Computed values

At the r²SCAN level, AlPdDy in Pnma shows a nearest neighbours (Pd–Al) of 2.58 Å and a nearest neighbours (Dy–Pd) of 2.82 Å.
At the r²SCAN level, MgPt4ZnAl2 in R-3m shows a nearest neighbours (Pt–Zn) of 2.62 Å, a nearest neighbours (Pt–Al) of 2.64 Å and a nearest neighbours (Mg–Pt) of 2.68 Å.
At the r²SCAN level, AuPd9Nb2 in P4/mmm shows a nearest neighbours (Nb–Pd) of 2.66 Å, a nearest neighbours (Pd–Pd) of 2.75 Å and a nearest neighbours (Pd–Au) of 2.79 Å.
At the r2SCAN+U level, Mn4Sr7O12 in P2_1/c shows a nearest neighbours (Mn–O) of 1.87 Å and a nearest neighbours (Sr–O) of 2.43 Å.